Computed values

- D019 WCo₃, (0001) surface, film thickness 8.1 Å: PET-OMat-S (machine-learned potential) surface formation energy 2.63 J/m^2
- 3C-SiC in F-43m: LDA calculated largest gap near EF 1.300 eV, calculated electronic gap between occupied and empty levels 1.300 eV [measured: band gap = 2.36 eV (3C, 298 K)]
- BiSbSTe₂ in R3m: optB88-vdW conduction-band effective mass 0.33 mₑ
- AlNbO₄ in Pbcn, (0 1 0) surface, film thickness 16.9 Å: HSE06 calculated bandgap energy 4.17 eV
- beta-Si₃N₄, (0001) surface, film thickness 7.3 Å: AM05 (remark: doubtful: it includes the strain energy of another functional's geometry) surface formation energy 2.93 J/m^2 [measured: Si3N4 (phase not stated): mean surface energy = 1.8 J/m² (clean powder surface)]
- V2CO2, Sc substituting for V in a sheet, 1 in 8: LDA work function 5.73 eV
- ordered TaTe₁.₂₅S₀.₇₅, 2D slab: revPBE calculated bandgap energy 0.00 eV
- BiSbSeTe2, neutral Sb-on-Bi antisite in a sheet, 35-atom cell: PBEsol (remark: doubtful) ionisation energy 4.35 eV
- In2Ga2S3Se in P3m1, Br substituting for S (site 3 of 3), 1 in 12: HSE06 (remark: doubtful) net spin magnetization integrated over the cell 0.000 Bohr magnetons, highest spin moment of any atom 0.000 Bohr magnetons
- ordered Cd₀.₂Zn₀.₈Se₀.₆Te₀.₄ in R3m, (112̄0) surface, film thickness 8.3 Å: optB88-vdW ionisation energy 5.53 eV
- Ge-I, (1 1 1) surface, 16.6 Å slab, dangling bonds saturated with H: r2SCAN ionisation energy 4.53 eV
- ceria (CeO₂) in Fm3̄m, neutral vacant cerium site, periodic cell with 24 atoms: PBE net spin magnetization integrated over the cell 4 Bohr magnetons, highest spin moment of any atom 0.357 Bohr magnetons